Computed values

a free-standing (100) film of 8 cation layers cut from tetragonal (P42/nmc) HfO2, indexed on a 3.6 × 3.6 × 5.2 Å cell, with 1 NH3 taken up on each face per 37 Å² cell
functional: PBEsol on r2SCAN+rVV10 geometries
remark: not checked against measurements
energy of the crystal that it was cut from relative to the bulk monoclinic (P21/c) phase: 134.8 meV per cation

a free-standing (110) film of 4 cation layers cut from tetragonal (P42/nmc) ZrO2, indexed on a 3.6 × 3.6 × 5.2 Å cell, bare, held to its symmetry
functional: r2SCAN+rVV10
remark: not checked against measurements
energy of the crystal that it was cut from relative to the bulk monoclinic (P21/c) phase: 60.9 meV per cation

polar o-phase (Pca21) Hf0.5Zr0.5O2 (011) film with 8 layers of metal ions and vacuum on both sides, polar axis c, Hf and Zr in alternate planes, with 1 × (O replaced by NH) on each face per 37 Å² cell, faces named by its polarization as cut
functional: r2SCAN on r2SCAN+rVV10 geometries
remark: not checked against measurements
energy of the crystal that it was cut from relative to the bulk monoclinic (P21/c) phase: 54.6 meV per cation